Within DD-PBE0 on HSE06 geometries, Mg-site B next to the O vacancy (B(Mg)–V(O)) in periclase (magnesium oxide) (charge +2, spin 1/2, about Cs symmetry, nucleus: Mg with 5 O at 2.03 to 2.21 Å, 3.05 Å from the atom with the most spin, mean of 2 alike) (remark: the isotropic part lacks core polarization) is found to have an isotropic ²⁵Mg hyperfine coupling a of -17.2 MHz and an axial ²⁵Mg hyperfine coupling b (A∥ = a + 2b) of -1.69 MHz.